Simulation summary

[WC] ZnPtSn (F4̄3m, No. 216), in the MgPtSn lattice: DOS within ~0.2 eV of E_F = 0.419 states/eV per atom, Fermi-surface average of v_F = 9.971 10⁵ m/s
[LDA] AuAg (Pmmn, No. 59): DOS within ~0.2 eV of E_F = 0.244 states/eV per atom, Fermi-surface average of v_F = 11.82 10⁵ m/s